Computed values

## amorphous 2:2:1 indium-gallium-zinc oxide, H atom (of a hydroxyl; nearest O at 0.986 and 1.78 Å; its O has In at 2.08 Å (which has 5 O), In at 2.26 Å (6 O), In at 2.59 Å (5 O)) at interstitial H (charge -1; as a hydroxyl; nearest metals In at 2.6 Å, In at 2.6 Å, In at 2.7 Å, Ga at 2.8 Å and In at 2.8 Å)
HSE06 on r²SCAN geometries results
remark: such values missed their lab check, which had only other elements; a learned potential made the glass; it may ionize in a larger cell; metals trap two of the electrons, and in HSE06 such forms are almost never as stable as charge +1
nuclear quadrupole coupling constant C_Q of ²H: 0.230 MHz
EFG asymmetry parameter η: 0.06

## decomposition step of surface-bound cyclic C(CH)CHCHCHCH to cyclic C(C)CHCHCHCH plus adsorbed H on Rh(111)
r²SCAN+rVV10//rev-vdW-DF2 results
remark: the same calculation in rev-vdW-DF2 missed its lab check; the slab's lower magnetic state isn't used
activation energy from the adsorbed reactant: 0.51 eV

## non-crystalline HfO2 with 6.7 surface OH groups per square nanometer, reaction O-H* + MoO2Cl2 → O-MoO2Cl* + HCl at a full inhibitor layer of butanethiol (bound by BuSH + OH* → C4H9S* + H2O; 3.3 per nm²), less one molecule per cell,, A = 1.19 nm² per cell
r²SCAN+rVV10 results
remark: one patch of a glass that a learned potential made
Bader net atomic charge of the reacting O at the saddle point: -1.22 e
Bader net atomic charge of the reacting H at the saddle point: 0.59 e
Bader net atomic charge of the reacting Mo at the saddle point: 2.57 e
Bader net atomic charge of the reacting Cl at the saddle point: -0.70 e

## wurtzite AlN with Y on 16.7% of the cation sites, with the dopants confined to every second basal plane, stress-free, Al40Y8N48 cell
DFT (PBEsol) results
remark: the same calculation in r2SCAN+rVV10 missed its lab check
ε_∞ perpendicular to c: 5.24
out-of-plane optical dielectric constant (parallel to c): 5.23

## aqueous half-reaction [CrCl(H2O)5]²⁺ + e⁻ ⇌ [CrCl(H2O)4]⁺ + H2O
PBE0-D3(BJ)/SMD//B3LYP-D4 with no outer waters and a literature proton hydration energy results
remark: the same calculation in ωB97M-V/SMD missed its lab check; the method's mean absolute error on like measurements is 0.38 V
standard redox potential (vs. SHE): 0.23 V

## gas-phase oxygen transfer CoCp(CO) + N2O → CoOCp(CO) + N2
transition-state theory with Eckart tunneling on ωB97M-V//ωB97X-D3(BJ) results
remark: this method missed its lab check on rates; part of the path wasn't followed, so the barrier may be higher
log10 k_HPL at 100 °C (k in cm³/molecule/s): -25.9
log10 k_HPL at 200 °C (k in cm³/molecule/s): -23.3
log10 k_HPL at 300 °C (k in cm³/molecule/s): -21.6
log10 k_HPL at 400 °C (k in cm³/molecule/s): -20.4

## polar orthorhombic (Pca21) ZrO2 with Si on 6.25% of the cation sites, with the dopants filling adjacent cation planes in turn, normal to the polar phase's c axis, stress-free, Zr30Si2O64 cell, single domain, axis 1 the long one and 3 along the polarization as counted from fluorite
r²SCAN+rVV10 results
frozen-ion piezoelectric constant e33: 0.58 C/m2
internal-strain contribution to the piezoelectric constant e33: -2.14 C/m2
clamped-ion elastic stiffness C33: 430 GPa

## N_O in low-density a-InGaZnO4 (5.53 g/cm³), where the host O had one 1.87 Å bond to Ga and three bonds to In of 2.11, 2.24 and 2.42 Å
r2SCAN meta-GGA results
remark: a learned potential made the glass; not checked against measurements, and a related check on crystals missed; a single hole may be bound too weakly; one site in one model; includes a lasting rearrangement of the glass
effective electron–electron correlation energy U: -0.57 eV